a-InGaZnO4, Zn atom (with a share of the trapped electrons; neighbours O at 2.01, 2.09, 2.30 and 2.31 Å; nearest metal Ga at 2.40 Å; 1.72 Å from the defect) at an O vacancy holding one H (charge -1; as H on metal; the missing O was bonded to 1 In, 1 Ga and 1 Zn; nearest metals Ga at 1.7 Å, Zn at 1.7 Å, In at 2.4 Å, Ga at 2.6 Å and In at 2.9 Å); r2SCAN ΔSCF (remark: not checked against measurements; a learned potential made the glass; it may ionize in a larger cell; metals trap two of the electrons, and in HSE06 such forms are almost never as stable as charge +1; without the cell's charged background, about 0.2 eV higher per unit of positive charge); core-level Zn 2p binding-energy shift (relative to its element's mean in the defect-free film) -0.28 eV
aqueous conversion of [Ru(NH3)6(H2O)]⁴⁺ (capped trigonal prismatic, singlet) to [Ru(NH3)6]⁴⁺ (octahedral, triplet), balanced by liquid water; LC-ωPBE-D3(BJ)/SMD//B3LYP-D4 with no outer waters (remark: not checked against measurements); standard Gibbs energy change at 25 °C -11.7 kJ/mol
adsorbate-free 4H-SiC(11-20), etch step CF3I(g) → CF2 (near the surface, with no covalent bond to it) + F (on 1 Si) + I (on 1 C and 1 Si) (CF3I breaking its C-I bond), 1.07 nm² cell; rev-vdW-DF2//r2SCAN+rVV10 (remark: not checked against measurements); activation barrier (from the adsorbed state) 0.29 eV; transition-state energy (relative to the separated reactants) -0.71 eV; reverse barrier 0.78 eV
molybdenum (Im-3m), atomic sulfur adsorbed on the (110) surface, unreconstructed, with the step along [1-11], on the vicinal (5 4 -1) surface with terraces 11.5 Å wide, one S per 8.1 Å of step, with S at the step, bonded to 2 Mo of the step's edge and 1 Mo of the terrace; PBEsol (remark: converged only to about 0.04 eV); change in the work function from the clean surface's 0.23 eV
OsAl (Pm-3m), Si migration by the vacancy mechanism, starting from Si on Os's site and a vacancy of Os, whose lowest pair has Si moved to Al's site; RPBE on r2SCAN geometries (remark: not checked against measurements; the host rearranges differently round the pair and the lone vacancy); solute-vacancy binding energy (positive if they attract) 0.95 eV
BiSbTe3 (P2/m), substitutional yttrium impurity at the bismuth site, an ordered alloy; DD-RSH-CAM; distance from the Y atom to its nearest neighbour, Te (charge 0) 3.07 Å; displacement of the Y atom from the lattice site (charge 0) 0.16 Å
amorphous In-Ga-Zn oxide (In:Ga:Zn = 3:1:1), Ga atom (bonded to 4 O; 3.27 Å from the defect) at interstitial H (charge -1; as H on metal; nearest metals In at 1.9 Å, In at 1.9 Å, Ga at 3.2 Å, Ga at 3.3 Å and Ga at 3.3 Å); HSE06 on r2SCAN geometries (remark: such values missed their lab check; a learned potential made the glass; usually not the lowest form at this charge; the sign means little, as η is near 1); quadrupole coupling C_Q of ⁷¹Ga -23.0 MHz
gaseous TeO2Br2, name: dibromodioxotellurium; binary-encounter-Bethe (BEB) theory on G0W0 levels//ωB97X-D3(BJ) (remark: not checked against measurements); electron-impact ionization rate coefficient (Maxwellian electrons, kT = 2 eV) 2.4e-16 m³/s; electron-impact ionization rate coefficient (Maxwellian electrons, kT = 3 eV) 2.4e-15 m³/s; electron-impact ionization rate coefficient (Maxwellian electrons, kT = 5 eV) 1.8e-14 m³/s; electron-impact ionization rate coefficient (Maxwellian electrons, kT = 10 eV) 9.9e-14 m³/s
silicon, interstitial fluorine adjacent to a substitutional platinum dopant, net spin 1 μB at charge 0 and 0 μB at charge -1, in a metastable form at charge 0; HSE06 (remark: such energies were too low in their lab check); vertical emission energy if radiative (electron capture at charge 0) 0.49 eV; vertical photoionization energy (electron release from charge -1) 0.76 eV; vertical emission energy if radiative (hole capture at charge -1) 0.38 eV; vertical photoionization energy (hole release from charge 0) 0.65 eV
amorphous In-Ga-Zn-O (In:Ga:Zn = 1:1:4), Zn atom (bonded to 4 O; 3.78 Å from the defect) at an O vacancy holding two H (charge 0; as two H on metals; the missing O was bonded to 1 In, 1 Ga and 2 Zn; nearest metals Ga at 1.8 Å, Zn at 2.1 Å, In at 2.4 Å, Zn at 2.6 Å and Ga at 3.3 Å); r2SCAN (remark: such values missed their lab check; a learned potential made the glass); quadrupole coupling C_Q of ⁶⁷Zn 15.6 MHz; field-gradient asymmetry η 0.74
gaseous VEt4⁺, triplet, rearranged, cation of: tetraethylvanadium; ωB97X-D3(BJ); Hirshfeld charge on the V atom 0.33 e; Hirshfeld spin population on the V atom 1.91
amorphous ternary oxide containing indium and zinc in a mole ratio of 1 to 3, In atom (neighbours O at 2.07, 2.22, 2.27, 2.27 and 2.37 Å; H at 1.73 Å; nearest metal Zn at 2.90 Å; 1.73 Å from the defect) at an O vacancy with one H 3.4 Å away (charge -1; as H on metal; the missing O was bonded to 3 In and 1 Zn; the metals nearest to the vacant site are In at 1.7 Å, Zn at 2.0 Å, Zn at 2.2 Å, Zn at 2.7 Å and Zn at 3.0 Å); r2SCAN ΔSCF (remark: not checked against measurements; a learned potential made the glass; it may ionize in a larger cell; metals trap two of the electrons, and in HSE06 such forms are almost never as stable as charge +1; without the cell's charged background, about 0.2 eV higher per unit of positive charge); core-level In 3d binding-energy shift (relative to its element's mean in the defect-free film) -0.19 eV